compound	functional	remark	isochoric specific heat capacity from harmonic phonons at 100 K [J/g·K]	isochoric specific heat capacity from harmonic phonons at 150 K [J/g·K]	isochoric specific heat capacity from harmonic phonons at 200 K [J/g·K]	isochoric specific heat capacity from harmonic phonons at 250 K [J/g·K]	isochoric specific heat capacity from harmonic phonons at room temperature [J/g·K]	isochoric specific heat capacity from harmonic phonons at 400 K [J/g·K]
glassy Ta2O5–TiO2–Nb2O5 (38.5 mol% Ta2O5, 46.2 mol% TiO2, 15.4 mol% Nb2O5)	r²SCAN+rVV10	a learned potential made the glass	0.159	0.238	0.300	0.347	0.382	0.428